DFT results

| Compound | Space group | Case | Functional | Remark | Result |
|---|---|---|---|---|---|
| scandium trialuminide | Pm-3m, No. 221 | 0.2 atomic percent excess scandium | PBEsol + transition-state theory with r²SCAN vibrations | the same calculation in r2SCAN missed its lab check on diffusion in compounds; a lower path may exist | activation energy for net-transport (not tracer) diffusion of Sc at 300 °C 1.90 eV; log₁₀ of the Sc diffusivity for net mass transport (not the tracer diffusivity) in cm²/s at 100 °C -30.1; log₁₀ of the Sc diffusivity for net mass transport (not the tracer diffusivity) in cm²/s at 300 °C -21.1; log₁₀ of the Sc diffusivity for net mass transport (not the tracer diffusivity) in cm²/s at 400 °C -18.6 |
| scandium monosilicide | Cmcm, No. 63 | 0.2 atomic percent excess silicon | PBEsol + transition-state theory with r²SCAN vibrations | the same calculation in r2SCAN missed its lab check on diffusion in compounds; a lower path may exist | E$_{a}$ of the net-transport (non-tracer) diffusivity of Sc along b at 300 °C 2.74 eV; base-10 logarithm of the net-transport diffusion coefficient of scandium along [010], as distinct from its tracer value, in cm²/s at 100 °C -41.5; base-10 logarithm of the net-transport diffusion coefficient of scandium along [010], as distinct from its tracer value, in cm²/s at 300 °C -28.6; base-10 logarithm of the net-transport diffusion coefficient of scandium along [010], as distinct from its tracer value, in cm²/s at 400 °C -25.0 |
| AlSc | Pm-3m, No. 221 | 0.2 atomic percent excess aluminum | r²SCAN + transition-state theory with r²SCAN vibrations | this method missed its lab check on diffusion in compounds; a lower path may exist | activation energy for net-transport (not tracer) diffusion of Sc at 300 °C 1.71 eV; log₁₀ of the Sc diffusivity for net mass transport (not the tracer diffusivity) in cm²/s at 100 °C -26.5; log₁₀ of the Sc diffusivity for net mass transport (not the tracer diffusivity) in cm²/s at 300 °C -18.6; log₁₀ of the Sc diffusivity for net mass transport (not the tracer diffusivity) in cm²/s at 400 °C -16.3; diffusion prefactor D$_{0}$ for net transport of scandium, not tracer 0.0003 cm²/s; activation volume for net-transport (non-tracer) diffusion of Sc 1.10 atomic volumes |
| ScAl$_{2}$ | Fd-3m, No. 227 | stoichiometric compound | r²SCAN + transition-state theory with r²SCAN vibrations | this method missed its lab check on diffusion in compounds; a lower path may exist | activation energy for net-transport (not tracer) diffusion of Sc at 300 °C 2.94 eV; log₁₀ of the Sc diffusivity for net mass transport (not the tracer diffusivity) in cm²/s at 100 °C -41.0; log₁₀ of the Sc diffusivity for net mass transport (not the tracer diffusivity) in cm²/s at 300 °C -27.2; log₁₀ of the Sc diffusivity for net mass transport (not the tracer diffusivity) in cm²/s at 400 °C -23.3; diffusion prefactor D$_{0}$ for net transport of scandium, not tracer 0.05 cm²/s; activation volume for net-transport (non-tracer) diffusion of Sc 1.45 atomic volumes |